Calculated properties

FrZnBi, (11-20) film, about 9 Å thick, with As for the outermost Bi
functional: DFT-PBEsol
CBM depth below vacuum: 2.52 eV

hexagonal Sc4SbS3 [P63/mmc], neutral antisite scandium on the antimony sublattice (ScSb), 48-atom cell, from the pure elements
functional: PET-OMAD-S (machine-learned potential)
defect formation energy: 2.76 eV

Hf4MoPd [P4/mmm], (101) surface, 9.4 Å film
functional: r²SCAN+SOC
electron work function: 3.40 eV

cubic MgNi2Al [Fm-3m], (110)-oriented surface, 8.3 Å film
functional: HISS
calculated VBM–CBM gap: 0.00 eV

rhombohedral Zr2B [R3m], (11-20)-oriented surface, 4.8 Å film
functional: DFT (r2SCAN)
remark: doubtful: the cells may differ in a second way, such as a distortion that only some of them made, so their differences needn't come from the stated change
D(E) averaged from about 0.2 eV below to about 0.2 eV above EF: 1.031 states/eV per atom

Ti3W4, (0001) film, about 13 Å thick ({111} on the underlying cubic axes), with Ta for the outermost W
functional: DFT-PBEsol
D(E) averaged from about 0.2 eV below to about 0.2 eV above EF: 1.375 states/eV per atom

In2Al3Sb5 [Cm], Ga substituting for In, 1 in 6
functional: DFT-PBEsol
substitution energy E_sub: -0.09 eV

Sc3SnO [Pm-3m], neutral Sc vacancy, 35-atom cell
functional: DFT (LDA)
D(E) averaged from about 0.4 eV below to about 0.4 eV above EF: 0.917 states/eV per atom